Computed values

O vacancy with 2 added F atoms near the amorphous Al₂O₃/amorphous InGaZn₄O₇ interface, 1.0 Å deep in a-InGaZn₄O₇, measured from interface 1 by HSE06 (remark: one site in one model) -> net magnetic moment (spin only) in charge state 0 0.00 μ_B
aqueous-phase transformation of the distorted octahedral complex [VO₂Cl(H₂O)₃] into the trigonal bipyramidal complex [VO₂Cl(H₂O)₂] (both singlets), stoichiometry completed with H₂O(l) by LC-ωPBE-D3(BJ)/SMD//B3LYP-D4 with no outer waters (remark: not checked against measurements) -> ΔG°(25 °C) -1.1 kJ mol⁻¹
single gas-phase pair of neutral Sr and Ta atoms, lowest state found, impact parameter b = 0, vs. Ecm by scalar-relativistic MP2 (remark: not checked against measurements; lacks spin-orbit coupling, which matters here; less sure, as one determinant describes the pair poorly) -> distance of closest approach at 1 eV 2.297 Å
amorphous InGaZnO₄, In atom (bonded to 6 O; 3.75 Å from the defect) at an O vacancy (charge 0; the missing O was bonded to 3 In and 1 Zn; nearest metals In at 1.3 Å, In at 2.1 Å, Zn at 2.2 Å, In at 2.9 Å and Ga at 3.0 Å) by LAK on r²SCAN geometries (remark: such values missed their lab check, which had only other elements; a learned potential made the glass) -> QCC C_Q for In-115 226 MHz
Co-doped m-ZrO₂ (P21/c), 9.38 cat% Co, with 4.69% compensating O vacancies, fully relaxed Zr₂₉Co₃O₆₁ supercell, one special quasi-random structure by r2SCAN (remark: not checked against measurements) -> shortest cell edge in the pseudocubic setting 5.159 Å, intermediate edge length of the pseudocubic cell 5.170 Å, longest pseudocubic lattice parameter 5.323 Å
HfZrO4 (Pc), Li migration by the interstitial mechanism, an ordered alloy, path: the lowest for long-range travel along one line, charge +1 by HSE06 (remark: a rival form or path lies close; not checked against measurements) -> migration volume ΔVm = ∂Em/∂P 0.1 Å3, strain derivative of the migration barrier for biaxial strain in the (001) plane (tensile positive) -2 meV/%, strain derivative of the migration barrier for uniaxial stress along [100] (tensile strain positive) -7 meV/%
RhSi (Pnma), O trapped at a vacancy of Rh, O next to 3 Si by r2SCAN -> partial charge on oxygen from Bader analysis -1.74 e, volume of the O atom's Bader basin 11.4 Å3
gaseous RuS, name: ruthenium monosulfide by B2GP-PLYP-D3(BJ)//ωB97X-D3(BJ) (remark: not checked against measurements; spin-contaminated) -> vertical first electron affinity 1.48 eV, adiabatic electron affinity (EA_a) 1.48 eV, anion vertical electron detachment energy (VEDE) 1.48 eV
wurtzite GaN (P63mc), interstitial Mn, in the lowest form on its migration path by PBEsol (remark: a rival form or path lies close; the supercell may bias an open shell's anisotropy; not checked against measurements) -> minimum principal component of the elastic dipole tensor, charge state +2, Fermi level at the valence band maximum (positive for expansion) 12.6 eV, elastic dipole tensor, middle principal component, q = +2, EF at VBM, positive if the defect expands the lattice 19.6 eV, largest principal value of the elastic dipole tensor in charge state +2 with the Fermi level at the VBM (positive for lattice expansion) 19.6 eV
N-terminated rock-salt TiN(111) barrier layer of 7 atomic planes between bcc Mo(110) leads, ordered bottom → top, 10:9:10 lateral supercell, strained ≤0.9%, close-packed directions in parallel by PBEsol (remark: the same calculation in r2SCAN missed its lab check; an idealized interface) -> Wa of the upper Mo/TiN interface 5.61 J/m^2
second transition state in the aqueous cleavage of the B-O bond of [B(OH)3-OH]⁻ by H2O2 (keeping its O-O bond), 3 further explicit waters, etchant at 1 mol/L, dissociative path; at this point: B-O forms by ωB97M-V/SMD//B3LYP-D4 -> IAO partial charge of the central B 0.90 e, IAO charge on the leaving O -0.82 e, Wiberg bond index (WBI) for the incipient B–O bond 0.20
gas-phase reaction Ge(allyl)2 → Ge(allyl) + allyl by a collision-limit estimate on PBE0-D3(BJ) (remark: not checked against measurements) -> log10 k∞ (s⁻¹), upper bound, 200 °C -2.1, log10 k∞ (s⁻¹), upper bound, 300 °C 1.6, log10 k∞ (s⁻¹), upper bound, 400 °C 4.2